{"compound": "LaYMgO4", "space_group": "I4mm", "system": "(101) surface", "method": "r2SCAN", "surface energy [J/m²]": 0.94}
{"compound": "Ba2Gd5Sb3Te4", "space_group": "R-3m", "system": "(01-18) surface", "method": "r2SCAN", "surface energy [J/m²]": 0.64}
{"compound": "tetragonal CrWTa₅C₅ (1 1 0) surface", "space_group": "P4/nmm", "method": "r2SCAN", "surface energy [J/m²]": 1.95}
{"compound": "YSn4", "space_group": "I4/m", "system": "(121) surface", "method": "r2SCAN", "surface energy [J/m²]": 0.58}
{"compound": "Fe2AlSi", "space_group": "Fm-3m", "system": "(331) surface", "method": "r2SCAN", "surface energy [J/m²]": 1.96}
{"compound": "SnGe6", "space_group": "R-3", "system": "(11-23) surface", "method": "r2SCAN+rVV10", "surface energy [J/m²]": 1.16}
{"compound": "hexagonal Nb₃SrO₆ (0001) surface", "space_group": "P6₃/mcm", "method": "r2SCAN", "surface energy [J/m²]": 1.10}
{"compound": "hexagonal IrAl₃Sc₂Ba₆O₁₅ (101̄0) surface", "space_group": "P6̄m2", "system": "same facet, different termination", "method": "r2SCAN", "remark": "may be polar", "surface energy [J/m²]": 1.67}
{"compound": "tetragonal ordered LiGa₀.₅Al₀.₅Te₂ (1 0 2) surface", "space_group": "I4̄", "method": "r2SCAN+rVV10", "surface energy [J/m²]": 0.49}
{"compound": "La2Si3", "space_group": "Imm2", "system": "(001) surface", "method": "r2SCAN", "surface energy [J/m²]": 0.87}
{"compound": "tetragonal MnTa₄Si₃ (1 1 4) surface", "space_group": "I4/mcm", "method": "r2SCAN", "surface energy [J/m²]": 2.63}
{"compound": "monoclinic Cu₄Dy₄K₂S₉ (0 0 1) surface", "space_group": "C2/m", "method": "r2SCAN", "surface energy [J/m²]": 0.49}